Simulation summary

Crystal & Symmetry & Case & Functional & Remark & Result \\
\hline
LuYO2(O2) & Cm & - & an estimate of Ce³⁺'s light (r2SCAN+U ΔSCF and a learned potential's force constants, scaled to measurement) & - & estimated Ce³⁺ 5d–4f photoluminescence (PL) energy 2.46 eV \\
MgBaO₂ & No. 63 & - & DFT-HSE06 & - & electron Fermi-surface complexity factor calculated with the HSE06 hybrid functional 1.2; smallest principal electron effective mass (HSE06) 0.31 mₑ; largest principal electron effective mass (HSE06) 1.16 mₑ; smallest HSE06-calculated vertical energy difference between the electron band and the next band near the CB edge 1.37 eV; assured Fermi surface complexity factor for electrons from HSE06 1.2; assured electron density-of-states effective mass (HSE06) 0.63 mₑ \\
Sc2Mg & Cmcm & - & DFT-r2SCAN & - & average energy of a set of vacancies 1.79 eV \\
Al₃Fe₇ & No. 12 & (010) slab & DFT-r2SCAN & - & specific surface energy 2.18 J m-2 \\
Bi₃AsS₃ & No. 11 & (101̄) slab & r2SCAN+rVV10 & - & specific surface energy 0.34 J m-2 \\
ZnNiC₈O₈N₁₂H₂₀Cl₄ & No. 2 & spin polarisation off & HSE06+D3 & - & formation energy per atom -0.69 eV/atom \\
Pb₂TeO₅ & No. 15 & (100) slab & DFT-r2SCAN & - & specific surface energy 0.34 J m-2 \\
W₇VSe₁₆ & No. 187 & - & r2SCAN+rVV10 & - & bulk modulus K 52 GPa \\
FeYSi₂ & No. 11 & - & DFT-r2SCAN & - & V/N 16.3 Å³/atom \\
Ag₂₄OS₇F₈ & No. 146 & (022̄1) slab & DFT-r2SCAN & perhaps lowered by a distortion & specific surface energy 0.40 J m-2 \\
yttrium oxyorthogermanate & No. 15 & (110) slab & DFT-r2SCAN & - & specific surface energy 1.10 J m-2 \\
ScHf7B16 & P6/mmm & no spin & DFT-r2SCAN & - & ρ_calc 10.26 g cm⁻³; E_coh 7.23 eV/atom; DOS at E_F 0.078 per eV per atom \\
ordered HgSe₀.₈S₀.₂ & No. 160 & - & DFT-r2SCAN & - & ρ_calc 7.78 g cm⁻³; formation energy with respect to competing phases 15 meV atom⁻¹; E_coh 1.78 eV/atom; DOS at E_F 0.01 per eV per atom \\
ordered GeSe₀.₂₅S₀.₇₅ & No. 2 & P incorporated on the S sublattice & the study of a defect (r2SCAN+rVV10, against HSE06's band edges) & - & defect formation energy at mid-gap under the most favorable growth conditions 0.35 eV \\
Ba₅O₄ & No. 87 & (001) slab & DFT-r2SCAN & - & work function φ 2.27 eV \\
SnCdAg₂Te₄ & No. 82 & - & DFT-HSE06 & - & formation energy per atom -0.33 eV/atom \\
Nb₂HfThC₄ & No. 10 & - & DFT-r2SCAN & - & formation energy per atom -0.54 eV/atom \\
V₅C₂ & No. 15 & He at an interstitial site & DFT-r2SCAN & - & change in total magnetization of the cell upon insertion of one He atom 0.00 μ_B \\
ordered MnSb₀.₂₅As₀.₇₅ & No. 187 & - & DFT-r2SCAN & - & total magnetic moment per atom 1.85 Bohr magnetons per atom \\
PtUGe & No. 62 & - & DFT-r2SCAN & - & total magnetic moment per atom 0.00 Bohr magnetons per atom \\
Ba₅Si₂N₆ & No. 19 & - & DFT-r2SCAN & - & bulk modulus K 68 GPa \\
V₂CaO₄ & No. 70 & - & r2SCAN+U & - & ρ_calc 4.07 g cm⁻³; formation energy with respect to competing phases 77 meV atom⁻¹ \\
CrGaO₃ & No. 148 & - & r2SCAN+U & - & ρ_calc 5.81 g cm⁻³; formation energy with respect to competing phases 13 meV atom⁻¹ \\
Al₃TaZr₄ & No. 140 & (321) slab & DFT-PBEsol & - & specific surface energy 1.99 J m-2 \\